We ran Stillinger-Weber (force field) on Cd3 Se2 Te2 Zn1 (space group Cmm2, No. 35) (biaxially strained by -0.5% in the (010) plane) and found that its average volume per atom is 29 Å³/atom.